Simulation summary

gas-phase reaction Mo(N(CH3)2)4 → Mo(CH3NCH2)(N(CH3)2)2 + HN(CH3)2 by optB88-vdW//PBE0-D3(BJ) (remark: not checked against measurements) -> enthalpy change for the reaction at 298 K 164.0 kJ/mol
amorphous In-Ga-Zn oxide (In:Ga:Zn = 2:1:2), In atom (bonded to 6 O; 3.86 Å from the defect) at interstitial H (charge -1; as H on metal; nearest metals Zn at 1.8 Å, In at 1.8 Å, Zn at 3.0 Å, Ga at 3.0 Å and In at 3.0 Å) by LAK on r²SCAN geometries (remark: such values missed their lab check, which had only other elements; a learned potential made the glass; usually not the lowest form at this charge; includes a lasting rearrangement of the glass) -> ¹¹⁵In C_Q 183 MHz
the reaction BH2F* → BHF* + H* on Mo(321) by harmonic transition-state theory on rev-vdW-DF2 (remark: this method missed its lab check on barriers) -> log10 of the rate constant of the forward reaction in s⁻¹ at 200 °C 13.0, log10 of the rate constant of the forward reaction in s⁻¹ at 300 °C 13.1, log10 of the rate constant of the forward reaction in s⁻¹ at 400 °C 13.1, log10 of the reverse rate constant in s⁻¹ at 300 °C, per site at unit coverages 7.7, log10 of the reactive uptake coefficient per gas-surface collision at T = 300 °C 0.0
gaseous NiI, name: nickel monoiodide by ωB97M-V//ωB97X-D3(BJ) (remark: a ground state's spin is unsure) -> Ni 4s AO contribution to the excess-electron MO (optimized anion) 64 %, I 5p AO contribution to the excess-electron MO (optimized anion) 16 %, proportion of the added electron's orbital lying outside the occupied shells of the free atoms at the optimized anion geometry 15 %, root-mean-square (RMS) radius of the orbital occupied by the extra electron in the geometry-optimized anion 2.3 Å
amorphous indium gallium zinc oxide with an atomic ratio of In:Ga:Zn = 3:2:1, In atom (with a share of the trapped electrons; neighbours O at 2.10, 2.13, 2.35 and 2.41 Å; nearest metal In at 2.89 Å; 2.85 Å from the defect) at interstitial H (charge -1; as a hydroxyl; nearest metals Zn at 2.3 Å, In at 2.5 Å, Ga at 2.6 Å, In at 2.8 Å and In at 3.4 Å) by r²SCAN ΔSCF (remark: not checked against measurements; a learned potential made the glass; it may ionize in a larger cell; metals trap two of the electrons, and in HSE06 such forms are almost never as stable as charge +1; without the cell's charged background, about 0.2 eV higher per unit of positive charge) -> In 3d XPS binding energy shift vs. the mean over In atoms in the defect-free film -0.84 eV
gaseous Ga(PEt3)Cl3, from the crystal with space group P21/c, 4 formula units per primitive cell by rev-vdW-DF2 -> μ 8.68 D, ⟨Ga–Cl⟩ 2.185 Å, ⟨Ga–P⟩ 2.391 Å
gaseous SnCl2(OEt), name: dichloro(ethoxo)tin by ωB97X-D3(BJ) -> shortest distance from the central tin atom to a ligand chlorine atom 2.320 Å, maximum centre-to-ligand Sn–Cl distance 2.335 Å, Sn–O separation 1.956 Å, angle between two Sn–Cl bonds 108 deg, min ∠Cl-Sn-O 104 deg, largest ∠Cl–Sn–O 106 deg
the aqueous cleavage of the Ge-N bond of Ge(OH)3-NHGeH3 (a cluster model of germanium oxynitride) by H3PO4, 3 further explicit waters, etchant at 1 mol/L, associative path by ωB97M-V/C-PCM//B3LYP-D4 (remark: this method missed its lab check; the change with temperature is unreliable) -> log10 of the Eyring rate constant per bond (s⁻¹) at 80 °C and 1 M etchant 6.7, log10 of the Eyring rate constant per bond (s⁻¹) at 160 °C and 1 M etchant 7.7
4-atom Cu cluster on β-Si3N4(0001) with 6.0 Si-H and 6.0 NH per nm², lowest-energy structure lying parallel to the surface by r²SCAN+rVV10 (remark: the flat form isn't level) -> minimum Cu–Cu distance within the cluster 2.27 Å, d_min to surface H 1.70 Å, net Bader charge of the cluster 0.04 e, net Hirshfeld spin moment of the cluster 0.0 Bohr magnetons, cluster/support interaction energy with the isolated cluster kept at its adsorbed geometry (positive for attraction) 1.88 eV
gas-phase dissociation tBu → Me2C=CH2 + H, parent molecule: tert-butyl radical by CCSD(T)//ωB97X-D3(BJ) (remark: not checked against measurements) -> bond strength (BDE, 0 K) 1.48 eV
HfO2 on Si(001), O atom (bonded to 3 Hf at 2.01 to 2.13 Å; 0.1 Å from the defect's centre; 4.3 Å into the amorphous HfO2 from the interface) at an O vacancy (charge +2; 4.2 Å into the amorphous HfO2 from the interface) in a stack by r²SCAN ΔSCF on HSE06 geometries (remark: atoms' shifts narrowly missed their lab check; one small model of the interface; includes a wider rearrangement of the stack; atoms move off their sites; the defect has rebonded away from its first site; not converged with the cell's size) -> O 1s BE shift vs. the same atom without the defect 0.43 eV
baddeleyite-type HfO2, carbon–zirconium complex (C_O–Zr_Hf), defect charge +4, O site with CN = 3, C1 point symmetry by HSE06 at r²SCAN's lattice -> mean separation of the defect's carbon atom from 2 neighbouring oxygen atoms 1.303 Å
amorphous SiO2 with one OH group to six Si (modelled as Si36O75H6), reaction Si-OH + NH3 → Si-NH2 + H2O of one molecule with one Si-OH bond, mean over 3 typical bonds by r²SCAN+rVV10 (remark: this method missed its lab check on reaction energies; the glass is a bond-switching model) -> reaction energy (relative to the gas-phase molecule and pristine glass, by-product in the gas phase, negative if exothermic) 0.48 eV
gas-phase reaction PH2(tBu) → P(tBu) + H2 by ωB97M-V//PBE0-D3(BJ) in PySCF (remark: not checked against measurements) -> ΔH(298 K) of reaction 237.3 kJ/mol
amorphous SiO2 bearing 4.1 silicon-bound CH3 groups per square nanometer, intact adsorbed PhSH, adsorbed at a surface density of 0.69 × 10¹⁴ per cm² by r²SCAN on r²SCAN+rVV10 geometries (remark: one small patch, and a learned potential made the glass) -> vacuum-level shift upon adsorption (vs. the adsorbate-free surface) 0.14 eV
product-side complex in the gas-phase protolytic ligand exchange Co(CH2CHCH2)(CO)3 + HCOOH → Co(HCOO)(CO)3 + CH3CHCH2, multiplicity = 1 by PW6B95-D3(BJ)//ωB97X-D3(BJ) (remark: not checked against measurements) -> relative enthalpy at 298 K (vs. separated reactants) -32.5 kJ/mol
dissociation of adsorbed NH into adsorbed H and N on Al/Co-terminated CoAl(110) by optB88-vdW//rev-vdW-DF2 (remark: not checked against measurements) -> reaction energy for separately adsorbed reactants and products -0.12 eV
polar orthorhombic (Pca21) Hf0.5Zr0.5O2 with Ga on 12.5% of the cation sites and compensating vacancies on 3.12% of the O sites, stress-free, one quasi-random Hf14Zr14Ga4O62 cell by HSE06 on r²SCAN+rVV10 geometries (remark: not checked against measurements) -> theoretical band-gap energy (counting any defect levels) 5.42 eV
an isolated pair of neutral Cu and Sr atoms, lowest electronic state found, relative to the separate atoms by scalar-relativistic ωB97M-V (remark: not checked against measurements) -> potential energy of interaction with the atoms 1.2 Å apart 46.89 eV, potential energy of interaction with the atoms 1.3 Å apart 30.36 eV, potential energy of interaction with the atoms 1.4 Å apart 19.80 eV, potential energy of interaction with the atoms 1.5 Å apart 13.05 eV, potential energy of interaction with the atoms 1.6 Å apart 8.606 eV, potential energy of interaction with the atoms 1.8 Å apart 3.689 eV
reaction Mo(CO)2(g) + e⁻ → Mo(CO)⁺(g) + CO(g) + 2e⁻ by PBE0-D3(BJ)//ωB97X-D3(BJ) (remark: not checked against measurements; a ground state's spin is unsure) -> thermodynamic threshold energy at 0 K 8.34 eV
aqueous equilibrium C6H7NO6²⁻ ⇌ C6H6NO6³⁻ + H⁺, ligand, in any protonation state: nitrilotriacetate by PBE0-D3(BJ)/SMD//B3LYP-D4 with 12 explicit outer waters (remark: the method's mean absolute error on like measurements is 1.6 log units) -> pK_a at 25 °C 11.3
the gas-phase ion-pair formation e⁻ + Ir(Me-amd)(CO)2 → Ir(Me-amd)(CO)⁻ (rearranged) + CO⁺ + e⁻, Me-amd: N,N'-dimethylacetamidinato by PBE0-D3(BJ)//ωB97X-D3(BJ) (remark: not checked against measurements) -> thermodynamic threshold energy at 0 K 15.73 eV
tetragonal Sc2RuIn (space group P4/mmm), DFT-r2SCAN optimised crystal structure by HSE06 + Boltzmann transport with a constant mean free path (remark: not checked against measurements) -> orbital magnetoresistance with the field perpendicular to the current (three-axis average, field × mean free path = 100 T nm) 1.1 %, orbital magnetoresistance with the field perpendicular to the current (three-axis average, field × mean free path = 1000 T nm) 31 %, longitudinal orbital MR ratio [ρ(B) − ρ(0)]/ρ(0) at Bℓ = 100 T nm, three-axis mean 0.27 %, longitudinal orbital MR ratio [ρ(B) − ρ(0)]/ρ(0) at Bℓ = 1000 T nm, three-axis mean 3.1 %
Si(111) with one H on each top Si atom, etch step (*Si)GeHF2 → *SiH + GeF2(g) (GeF2 leaving), cell area 1.15 nm² by rev-vdW-DF2//r²SCAN+rVV10 (remark: r2SCAN+rVV10 missed its lab check on desorption) -> ΔE_r for forming the separated products 0.46 eV, desorption energy of the volatile product 0.30 eV